Computed values

At the r2SCAN+D4 level, Ca2MgPAs (space group No. 36) shows an effective mass of electrons of 0.38 m_0.